brownmillerite Sr2In2O5 in Ima2, +0.8% uniaxial strain along [100] by DFT (PBE) → energy relative to the unstrained structure 0.308 meV per atom, σ_uniaxial (tensile > 0) 0.765 GPa
willemite-II Si3N4 in I-43d, #220 by revPBE+D3(BJ) → lowest optical phonon frequency at Γ (imaginary shown as negative) 269.9 cm^-1
RuIrSi4 in R-3m, #166, ε_biax = -0.5% in the (0001) plane by PET-MAD-S 1.6 (machine-learned potential) (remark: doubtful: it relaxed to a cell whose proportions differ from the given one's by over 8%) → energy relative to the unstrained structure 0.791 meV per atom, mean biaxial stress (tension positive) -1.632 GPa
PbCdTe2 in R-3m, #166, ε_biax = +1.5% in the (0001) plane by DFT (PBEsol) (remark: doubtful) → density of states N(E) averaged over approximately EF ± 0.2 eV 0.117 states/eV per atom
Sr2HfTiO6 in P4/mmm, #123, +0.5% uniaxial strain parallel to [110] by DFT (PBEsol) → mean transverse normal strain -0.099 %
HgZn3Se4 in P3m1, #156 by PET-OMAD-S (machine-learned potential) → E_form -0.5 eV per atom
Mg3Zn5O8 in Cm, #8, ε_biax = -2.25% in the (100) plane by DFT-LDA → CBM effective mass 0.22 m0
In6PNAs4 in Pmm2, #25, ε_biax = +1.2% in the (001) plane by PET-OMat-S (machine-learned potential) → V/N 27 A^3/atom
TiVSe2Te2, freestanding sheet by PW91 → net spin moment 0.2 μB per atom
Cs4BiTaCl12 in R-3m, -1% biaxial strain in the (0001) plane by DFT (PBE) → a 7.694 Å, cell length c 38.94 Å, crystallographic density Dx 3.361 g cm⁻³, average nearest-neighbor distance 2.770 Å, minimum first-shell distance around Ta 2.375 Å, distance from Ta to its farthest first-shell neighbor 2.375 Å
diamond cubic Si in Fd-3m by WC (remark: without LO-TO splitting) → top zone-centre optical mode 509 cm^-1; vs experimental value: highest zone-centre phonon = 520 cm⁻¹ (Raman scattering)
WMoO5 in I4mm, #107 by DFT (PBEsol) → density of states N(E) averaged over approximately EF ± 0.2 eV 0.395 states/eV per atom
Cs2LiInCl6 in P4/mmm, +3.6% uniaxial strain along [110] by DFT (PBE) → calculated energy band gap 0.9 eV
PtTeSe in P3m1, #156 by PBE+D3(BJ) → V/N 22 A^3/atom
YYbAl2O6 in P-3m1, #164 by DFT (PBEsol) → a 3.407 Å, cell length c 11.37 Å, crystallographic density Dx 5.984 g cm⁻³, average nearest-neighbor distance 1.926 Å, minimum first-shell distance around Y 2.232 Å, distance from Y to its farthest first-shell neighbor 2.232 Å
SiO2 in I4_1/amd, #141 by HSE06 hybrid DFT → calculated energy band gap 8.2 eV; vs experimental value: SiO2 (quartz, P3121): band gap = 9.0 eV (approximate)
Pt4GeSi3 in R3m by DFT (PBEsol) (remark: doubtful: it includes the strain energy of another functional's geometry) → E_form -0.5 eV per atom
Ga3P2As in P-4m2, #115, +2.25% uniaxial strain parallel to [100] by DFT (PBEsol) → cell length c 16.35 Å, crystallographic density Dx 4.527 g cm⁻³, average nearest-neighbor distance 2.384 Å, minimum first-shell distance around Ga 2.366 Å, distance from Ga to its farthest first-shell neighbor 2.444 Å, mean transverse normal strain -0.518 %
Pb2Sn8Se5Te5 in Cm, #8, ε_biax = -2.4% in the (001) plane by PET-MAD-S 1.6 (machine-learned potential) → V/N 30 A^3/atom
PdNi7Si8 in Cm, #8 by MACE-MPA-0 (machine-learned potential) → Voigt–Reuss–Hill shear modulus 70.56 GPa, polycrystalline Young's modulus (Hill) 184.7 GPa, ν (Hill average) 0.308, isotropic aggregate VP 6.412 km s⁻¹, transverse acoustic velocity vT in polycrystalline form 3.374 km s⁻¹, Debye temperature derived from elastic moduli 485.0 K
WMo in C2/m, #12, uniaxial ε_[010] = +1.5%, ε⊥ = 0 by DFT (PBEsol) → average nearest-neighbor distance 2.718 Å, minimum first-shell distance around W 2.719 Å, distance from W to its farthest first-shell neighbor 2.752 Å
NbTaO4 in Cm, #8 by PBE+D3(BJ) → crystallographic density Dx 7.567 g cm⁻³, average nearest-neighbor distance 2.028 Å, a 9.906 Å, length of lattice vector b 2.938 Å, cell length c 5.175 Å, conventional unit cell angle β 100.1 °
K2SbNbO6 in Fm-3m by r2SCAN meta-GGA → E_form -2.3 eV per atom
Rb2Fe2Ge2O7 in Cm by PBE+U → a 5.437 Å, length of lattice vector b 9.338 Å, cell length c 7.002 Å, conventional unit cell angle β 91.30 °
HfW2VO8 in P-4m2 by DFT (PBEsol) → density of states N(E) averaged over approximately EF ± 0.4 eV 0.439 states/eV per atom, DOS spin polarization near EF 8.24 %, largest local magnetic moment (spin contribution) 0.395 Bohr magnetons
Mn3Co3Sn2 in P-4m2 by DFT (PBEsol) → V/N 13 A^3/atom
CaGa6 in Pm-3m, #221 by DFT (PBEsol) → lowest optical phonon frequency at Γ (imaginary shown as negative) -89.41 cm^-1
OsSe2 in Pa-3, #205 by SCAN (remark: doubtful) → density of states N(E) averaged over approximately EF ± 0.4 eV 0.052 states/eV per atom
TaSiC2 in P3m1, #156 by DFT-LDA → density of states N(E) averaged over approximately EF ± 0.2 eV 0.291 states/eV per atom
YScAlN3 in P3m1, on the lattice of YScGaN3 by r2SCANh → calculated lowest direct bandgap 2.642 eV
Mg3P2 in P-3m1, #164 by DFT (PBEsol) → E_form -0.7 eV per atom; vs experimental value: Mg3P2 (Ia-3): formation enthalpy = -464 kJ/mol (298 K)
WZrSi2O8 in Pm, #6 by CHGNet 0.3.0 (machine-learned potential) → bulk elastic modulus 195 GPa